compound  system  functional  remark  C 1s binding energy (referenced to the vacuum level of the adsorbate-free surface, calibrated to one measured line) [eV]
AlN(0001) with 3/4 ML of F (1 ML = one per top-layer Al atom)  C atom (bonded to 3 H and N; C-N 1.52 Å) of intact adsorbed SiMe3(NMe2), coverage 1.00 per nm²  PBEsol ΔSCF on r2SCAN+rVV10 geometries  its lab check passed, but had no case like this; the slab has an unscreened polarization field; the slab's own field lowers the top's lines by roughly 0.55 eV against the substrate's; a bond of the surface opens  290.89